[Ce(H2PO4)(H2O)7]²⁺ in aqueous solution, square antiprismatic, doublet, ligand bound by 1 phosphoryl O, protonated at phosphoryl O ×2; ligand, in any protonation state: phosphate by ωB97M-V/SMD//B3LYP-D4 with no outer waters => energy of the highest occupied molecular orbital -9.189 eV, energy of the lowest unoccupied molecular orbital (which may be diffuse) 0.209 eV, continuum solvation energy -1154.5 kJ/mol, dipole moment (origin at the center of mass) 30.79 D
aqueous [Ni(C2H6O2)(H2O)4]²⁺, octahedral, triplet, ligand bound by 2 alcohol OH, protonated at coordinated alcohol O ×2; ligand, in any protonation state: ethylene glycol by ωB97M-V/SMD//B3LYP-D4 with no outer waters => energy of the highest occupied molecular orbital -11.069 eV, energy of the lowest unoccupied molecular orbital (which may be diffuse) 0.415 eV, continuum solvation energy -880.2 kJ/mol, dipole moment (origin at the center of mass) 5.49 D
SiF4(OH)2²⁻ (aq), octahedral structure, 2S + 1 = 1 by ωB97M-V/SMD//B3LYP-D4 with no outer waters => energy of the highest occupied molecular orbital -9.844 eV, energy of the lowest unoccupied molecular orbital (which may be diffuse) 0.996 eV, continuum solvation energy -916.8 kJ/mol, dipole moment (origin at the center of mass) 3.06 D
aqueous [Cu(C2H2N3)(H2O)4]⁺ ion, square pyramidal, doublet, ligand bound by 1 ring N; ligand, in any protonation state: 1,2,3-triazole by ωB97M-V/SMD//B3LYP-D4 with no outer waters => energy of the highest occupied molecular orbital -9.600 eV, energy of the lowest unoccupied molecular orbital (which may be diffuse) -0.869 eV, continuum solvation energy -325.3 kJ/mol, dipole moment (origin at the center of mass) 11.97 D
aqueous [Pt(C3H4N2)(OH)(H2O)2]⁺ ion, square planar, singlet, ligand bound by 1 ring N, protonated at ring N; ligand, in any protonation state: pyrazole by ωB97M-V/SMD//B3LYP-D4 with no outer waters => energy of the highest occupied molecular orbital -9.295 eV, energy of the lowest unoccupied molecular orbital (which may be diffuse) 0.539 eV, continuum solvation energy -291.4 kJ/mol, dipole moment (origin at the center of mass) 5.71 D
aqueous [WOF4(H2O)], distorted octahedral, singlet by ωB97M-V/SMD//B3LYP-D4 with no outer waters => energy of the highest occupied molecular orbital -12.825 eV, energy of the lowest unoccupied molecular orbital (which may be diffuse) -1.131 eV, continuum solvation energy -59.8 kJ/mol, electric dipole moment (μ) 6.41 D
aqueous [Ru(NO3)(H2O)5]²⁺, octahedral, doublet, ligand bound by 1 O; ligand, in any protonation state: nitrate by ωB97M-V/SMD//B3LYP-D4 with no outer waters => energy of the highest occupied molecular orbital -10.538 eV, energy of the lowest unoccupied molecular orbital (which may be diffuse) -1.786 eV, continuum solvation energy -1042.4 kJ/mol, dipole moment (origin at the center of mass) 20.45 D
aqueous [Ga(NH3)(H2O)5]³⁺, octahedral, singlet by ωB97M-V/SMD//B3LYP-D4 with no outer waters => energy of the highest occupied molecular orbital -13.101 eV, energy of the lowest unoccupied molecular orbital (which may be diffuse) 0.067 eV, continuum solvation energy -1970.2 kJ/mol, dipole moment (origin at the center of mass) 4.71 D
[Cu(C3H10N2)(H2O)3]²⁺ in aqueous solution, square pyramidal, doublet, ligand bound by 2 amine N; ligand, in any protonation state: 1,3-diaminopropane by ωB97M-V/SMD//B3LYP-D4 with no outer waters (remark: a structure keeps a stray imaginary mode) => energy of the highest occupied molecular orbital -9.958 eV, energy of the lowest unoccupied molecular orbital (which may be diffuse) -0.726 eV, continuum solvation energy -847.5 kJ/mol, dipole moment (origin at the center of mass) 3.96 D
SnCl(OH)5²⁻ (aq), octahedral structure, 2S + 1 = 1 by ωB97M-V/SMD//B3LYP-D4 with no outer waters => energy of the highest occupied molecular orbital -9.686 eV, energy of the lowest unoccupied molecular orbital (which may be diffuse) 0.526 eV, continuum solvation energy -867.7 kJ/mol, dipole moment (origin at the center of mass) 1.74 D
Mo(H2O)6³⁺ (aq), quartet state, octahedral geometry by ωB97M-V/SMD//B3LYP-D4 with no outer waters => energy of the highest occupied molecular orbital -9.803 eV, energy of the lowest unoccupied molecular orbital (which may be diffuse) 0.199 eV, continuum solvation energy -1944.8 kJ/mol, dipole moment (origin at the center of mass) 5.13 D
[Ni(C6H6NO6)(H2O)2]- (solvent: water), octahedral, triplet, ligand bound by 1 amine N and 3 carboxyl O; ligand, in any protonation state: nitrilotriacetate by ωB97M-V/SMD//B3LYP-D4 with no outer waters => energy of the highest occupied molecular orbital -9.097 eV, energy of the lowest unoccupied molecular orbital (which may be diffuse) 0.709 eV, continuum solvation energy -390.0 kJ/mol, dipole moment (origin at the center of mass) 13.53 D
[Ni(N2H4)(H2O)5]²⁺ in aqueous solution, octahedral, triplet, ligand bound by 1 amine N; ligand, in any protonation state: hydrazine by ωB97M-V/SMD//B3LYP-D4 with no outer waters => energy of the highest occupied molecular orbital -10.035 eV, energy of the lowest unoccupied molecular orbital (which may be diffuse) 0.439 eV, continuum solvation energy -874.0 kJ/mol, dipole moment (origin at the center of mass) 2.45 D
aqueous [RuF6]³⁻, octahedral, doublet by ωB97M-V/SMD//B3LYP-D4 with no outer waters => energy of the highest occupied molecular orbital -7.393 eV, energy of the lowest unoccupied molecular orbital (which may be diffuse) 1.134 eV, continuum solvation energy -1890.9 kJ/mol, dipole moment (origin at the center of mass) 0.00 D
PtCl4²⁻ (aq), square-planar configuration, multiplicity 1 by ωB97M-V/SMD//B3LYP-D4 with no outer waters => energy of the highest occupied molecular orbital -8.324 eV, energy of the lowest unoccupied molecular orbital (which may be diffuse) 0.495 eV, continuum solvation energy -717.4 kJ/mol, dipole moment (origin at the center of mass) 0.00 D
aqueous [Ru(HS)(H2O)5]²⁺, octahedral, doublet; ligand, in any protonation state: sulfide by ωB97M-V/SMD//B3LYP-D4 with no outer waters => energy of the highest occupied molecular orbital -9.108 eV, energy of the lowest unoccupied molecular orbital (which may be diffuse) -1.415 eV, continuum solvation energy -973.0 kJ/mol, dipole moment (origin at the center of mass) 9.02 D
[Pb(OH)2(H2O)2]⁰(aq), distorted seesaw, singlet by ωB97M-V/SMD//B3LYP-D4 with no outer waters => energy of the highest occupied molecular orbital -9.235 eV, energy of the lowest unoccupied molecular orbital (which may be diffuse) 0.785 eV, continuum solvation energy -151.2 kJ/mol, electric dipole moment (μ) 7.54 D
aqueous [In(C6H4O2)(OH)(H2O)3], octahedral, singlet, ligand bound by 2 phenolic O; ligand, in any protonation state: catecholate by ωB97M-V/SMD//B3LYP-D4 with no outer waters => energy of the highest occupied molecular orbital -7.370 eV, energy of the lowest unoccupied molecular orbital (which may be diffuse) 0.247 eV, continuum solvation energy -198.8 kJ/mol, electric dipole moment (μ) 13.25 D
FeF6³⁻ ion in water solution, octahedral sextet, five unpaired electrons by ωB97M-V/SMD//B3LYP-D4 with no outer waters => energy of the highest occupied molecular orbital -10.050 eV, energy of the lowest unoccupied molecular orbital (which may be diffuse) 0.840 eV, continuum solvation energy -1905.8 kJ/mol, dipole moment (origin at the center of mass) 0.00 D
CdCl4²⁻ (aq), tetrahedral configuration, multiplicity 1 by ωB97M-V/SMD//B3LYP-D4 with no outer waters => energy of the highest occupied molecular orbital -9.589 eV, energy of the lowest unoccupied molecular orbital (which may be diffuse) 0.928 eV, continuum solvation energy -680.6 kJ/mol, dipole moment (origin at the center of mass) 0.05 D
Fe(CN)6³⁻ ion in water solution, octahedral, doublet, ligand bound by 6 C; ligand, in any protonation state: cyanide by ωB97M-V/SMD//B3LYP-D4 with no outer waters (remark: a species' energy may be somewhat high, as it was relaxed in another filling of its open shell) => energy of the highest occupied molecular orbital -9.612 eV, energy of the lowest unoccupied molecular orbital (which may be diffuse) -0.726 eV, continuum solvation energy -1399.9 kJ/mol, dipole moment (origin at the center of mass) 0.00 D
WO3(O2)²⁻ (aq), roughly trigonal bipyramidal, singlet, ligand bound by 2 O; ligand, in any protonation state: peroxide by ωB97M-V/SMD//B3LYP-D4 with no outer waters => energy of the highest occupied molecular orbital -9.061 eV, energy of the lowest unoccupied molecular orbital (which may be diffuse) 1.156 eV, continuum solvation energy -905.8 kJ/mol, dipole moment (origin at the center of mass) 0.53 D
aqueous [Si(H2SiO4)(H3SiO4)(OH)2]⁻, tetrahedral, singlet, ligand bound by 2 O, protonated at O ×5; ligand, in any protonation state: silicate by ωB97M-V/SMD//B3LYP-D4 with no outer waters => energy of the highest occupied molecular orbital -10.064 eV, energy of the lowest unoccupied molecular orbital (which may be diffuse) 0.553 eV, continuum solvation energy -323.0 kJ/mol, dipole moment (origin at the center of mass) 4.69 D
aqueous [Cd(HO2)(H2O)5]⁺ ion, octahedral, singlet, ligand bound by 1 O, protonated at O; ligand, in any protonation state: peroxide by ωB97M-V/SMD//B3LYP-D4 with no outer waters (remark: a structure keeps a stray imaginary mode) => energy of the highest occupied molecular orbital -9.189 eV, energy of the lowest unoccupied molecular orbital (which may be diffuse) 0.360 eV, continuum solvation energy -369.0 kJ/mol, dipole moment (origin at the center of mass) 7.43 D